{"compound": "C10H18Br2N4S2Sn", "space_group": "P-1", "system": "at 3 GPa", "method": "LDA", "theoretical band gap [eV]": 3.33}
{"compound": "magnesium cyanamide (MgCN2)", "space_group": "R-3m, #166", "system": "under uniaxial strain of -3% in the [0001] direction", "method": "GW (G₀W₀@PBE)", "theoretical band gap [eV]": 6.12}
{"compound": "SnGeO4", "space_group": "I41/amd", "method": "DD-r2SCANH", "theoretical band gap [eV]": 4.00}
{"compound": "Zr2RuGe2", "space_group": "P4/mbm, #127", "method": "HSE12", "theoretical band gap [eV]": 0.00}